Simulation summary

We ran r2SCAN shifted to the HSE06 gap on Mn(BH₄)₂ [I4₁/acd] and found that its n∞ is 1.71, its electronic part of the relative permittivity (εel) is 2.94, its RI at 589 nm is 1.74, its Δn (long-wavelength limit) is 0.021, its birefringence value (Δn) at λ = 589 nm is 0.023 and its Abbe value is 40.
We ran r2SCAN on TiO2 [Pnma] and found that its nearest-neighbour Ti–O distance is 1.90 angstrom.
When Ba₂Au₃Ga₄Si [P4̄m2] is calculated with r2SCAN, the cell volume per atom is 22.5 Å³/atom.
We ran r2SCAN on CsCo₂As₂ [I4/mmm] and found that its ε2 at 0.5 eV excluding the intraband (Drude) term is 9.8, its ε2 at 0.75 eV excluding the intraband (Drude) term is 9.2, its ε2 at 1 eV excluding the intraband (Drude) term is 8.5, its ε2 at 1.25 eV excluding the intraband (Drude) term is 8.1, its ε2 at 1.5 eV excluding the intraband (Drude) term is 14 and its ε2 at 2 eV excluding the intraband (Drude) term is 13.
When YAcO₂S [P4mm] is calculated with r2SCAN, the density of states effective mass for electrons is 1.5 m₀, the 300 K effective density of conduction-band states NC is 4.4e+19 cm^-3, the ΔE to next CB is 0.39 eV, the hole effective mass is 1.3 m₀, the effective hole mass for density of states calculations is 2.3 m₀ and the effective valence band density of states (300 K) is 8.7e+19 cm^-3.
When Rb2TlInBr4 [P2/m] is calculated with r2SCAN+rVV10, the me* along b is 0.40 m₀, the electron effective mass along c is 0.40 m₀ and the electron effective mass perpendicular to the bc plane is 0.69 m₀.
When Ag₃O₄ [P2₁/c] is calculated with r2SCAN, the Ag 4d partial density of states at the Fermi level per eV per Ag atom is 0.34 and the O 2p partial density of states at the Fermi level per eV per O atom is 0.37.
When Ba₃CaTi₂O₈ [P3̄m1] is calculated with r2SCAN, the calculated Eg is 5.06 eV.
When Pd₅Pt₅Cu₂ [C2/m] is calculated with r2SCAN, the mean imaginary dielectric constant ε₂ due to interband transitions at wavelengths of 800 to 2500 nm is 68.
When Rb₂Sr₂NpO₆ [C2/m] is calculated with r2SCAN+U, the saturation magnetization is 0.053 T.
When Rb₁₄Ba₂O₉ [P3̄] is calculated with r2SCAN+rVV10, the average QTAIM atomic volume of Rb is 27.6 Å³, the average QTAIM atomic volume of Ba is 28.4 Å³ and the average QTAIM atomic volume of O is 21.5 Å³.
We ran r2SCAN+rVV10 on ordered Hf₀.₅Ti₀.₅S₂ [P2/m] and found that its bulk modulus divided by modulus of rigidity is 1.40, its longitudinal elastic wave velocity (vl) is 4.08 km/s, its transverse wave speed cT is 2.47 km/s, its Debye velocity is 2.73 km/s, its Debye temperature is 296 K and its minimal lattice thermal conductivity (k_min) is 0.66 W/m·K.
We ran r2SCAN on Ca₂RhSbO₆ [P2₁/c] and found that its density of states effective mass for electrons is 3.9 m₀, its 300 K effective density of conduction-band states NC is 1.9e+20 cm^-3, its ΔE to next CB is 0.00 eV, its hole effective mass is 2.1 m₀, its effective hole mass for density of states calculations is 4.3 m₀ and its effective valence band density of states (300 K) is 2.2e+20 cm^-3.
When NaTi₂I₆ [C2] is calculated with r2SCAN+U+rVV10, the m*h,b is 1.8 m₀, the hole effective mass at 8° from the normal to the bc plane is 3.6 m₀ and the effective hole mass along a direction tilted 8° from the c axis is 15 m₀.
When Y₃Al₂Sn₂ [Immm] is calculated with r2SCAN, the per-atom electron population of the occupied Sn(5p) states is 3.0 and the centre of gravity of the occupied Sn 5p states with respect to the Fermi energy is -2.56 eV.
We ran r2SCAN on Ca₂Rh₅ZnAs₂ [P4/mbm] and found that its ε2 at 0.5 eV excluding the intraband (Drude) term is 64, its ε2 at 0.75 eV excluding the intraband (Drude) term is 44, its ε2 at 1 eV excluding the intraband (Drude) term is 34, its ε2 at 1.25 eV excluding the intraband (Drude) term is 27, its ε2 at 1.5 eV excluding the intraband (Drude) term is 20 and its ε2 at 2 eV excluding the intraband (Drude) term is 19.